Calculated properties

- Ca2Bi2O7 (calcium bismuth oxide) (space group C2/m), lattice fixed to that of Ca2V2O7: r²SCAN lowest zone-center optical phonon frequency (negative if imaginary) -104.4 cm⁻¹
- NaAcSbH (space group P-6m2), uniaxial strain ∥ [0001]: -1%: SevenNet-l3i5+D3(BJ) (machine-learned potential) lowest zone-center optical phonon frequency (negative if imaginary) -36.96 cm⁻¹